Computed values

PBEsol ΔSCF on r2SCAN+rVV10 geometries run on clean (0001) surface of β-Si3N4, C atom (in C8H12Pt; bonded to 3 C) of reacted Pt(MeCp)Me3 (split into C9H15Pt (on N and Si) and H (on N)), adsorbed at a surface density of 0.67 × 10¹⁴ per cm² (remark: not checked against measurements; the surface is metastable, as it has a lower form; other products may be lower; less sure, as electrons probably drifted into a level that the hole pulls down) finished: core-level C 1s binding-energy shift (relative to C bonded to 3 C and Pt in gaseous Pt(MeCp)Me3) = 0.05 eV
r2SCAN ΔSCF on r2SCAN+rVV10 geometries run on am-HfO2 with a surface F concentration of 6.7 at./nm², C atom (bonded to 3 H and C; one of 2 alike) of intact adsorbed acetylacetone (enol), adsorbed at a surface density of 0.84 × 10¹⁴ per cm² (remark: not checked against measurements; one small patch, and a learned potential made the glass; the surface is metastable, as it has a lower form) finished: carbon 1s core-level shift relative to C bonded to 3 H and C in acetylacetone vapour, averaged over 2 such atoms = 0.46 eV, initial-state part of the C 1s shift (relative to C bonded to 3 H and C in gaseous Hacac, a mean over 2 such atoms) = 1.47 eV, final-state (screening) part of the C 1s shift (relative to C bonded to 3 H and C in gaseous Hacac, a mean over 2 such atoms) = -1.01 eV
r2SCAN ΔSCF on r2SCAN+rVV10 geometries run on siloxane-bridged bare (0001) termination of α-quartz SiO2, C atom (bonded to H, O and 2 C) of intact adsorbed AlMe2(OiPr), adsorbed at a surface density of 0.70 × 10¹⁴ per cm² (remark: not checked against measurements) finished: C 1s BE shift from gas-phase DMAI (reference atom: C bonded to H, O and 2 C) = 0.35 eV, initial-state part of the C 1s shift (relative to C bonded to H, O and 2 C in gaseous AlMe2(OiPr)) = 1.05 eV, final-state relaxation contribution to the C 1s core-level shift, referenced to C bonded to H, O and 2 C in the free AlMe2(OiPr) molecule = -0.70 eV